Calculated properties

| formula | space group | case | functional | result |
|---|---|---|---|---|
| PSeO | I4/mmm | - | MACE-MPA-0 (machine-learned potential) | cell volume per atom 15.9 Å³ per atom |
| LaAu4Al3 | P4/mmm | - | PET-OMAD-S (machine-learned potential) | Hill-averaged shear modulus G_H 25.29 GPa; Young's modulus E in the Hill approximation 69.92 GPa; elastic stiffness coefficient c11 135.6 GPa; elastic stiffness coefficient c12 66.53 GPa; elastic stiffness coefficient c13 84.02 GPa; elastic stiffness coefficient c33 161.7 GPa |
| AgCu8 | C2/m, no. 12 | - | r2SCAN meta-GGA | cell volume per atom 12.1 Å³ per atom |
| Y3Ru2Pb | P4/mmm, no. 123 | - | DFT (PBEsol) | D_calc 8.547 g/cm³; mean nearest-neighbor separation 2.969 Å; lattice parameter a 3.369 Å; lattice constant c 11.57 Å; mean bond length between the Pb site and its 14 nearest neighbours 3.498 Å |
| PbCdSe2 | C2/m, no. 12 | - | r2SCAN meta-GGA | D_calc 7.579 g/cm³; mean nearest-neighbor separation 2.910 Å; lattice parameter a 13.86 Å; lattice parameter b 4.190 Å; lattice constant c 7.312 Å; angle between the a and c axes of the conventional cell 99.87 ° |
| Ti4Co3IrSb4 | P-43m, no. 215 | - | r2SCAN meta-GGA | theoretical VBM–CBM gap 0.90 eV |
| Pb3Cl4Br2 | P-3m1, no. 164 | - | HSE06 hybrid DFT | cell volume per atom 30.5 Å³ per atom |
| Zr4N3 | Cmmm | -1.2% biaxial strain in the (001) plane | r2SCAN meta-GGA | cell volume per atom 13.6 Å³ per atom |